Computed values

Formula; System; Method; Remark; CBM weight on layer 2 from the bottom [%]; CBM weight on layer 3 from the bottom [%]
a stack of MoSe2, WSe2 and MoSe2 (bottom to top) in AbA BcB CbC stacking; sites lettered from the bottom, anions in capitals, strained to a common lattice; r2SCAN+rVV10; not checked against measurements; 0.00; 0.00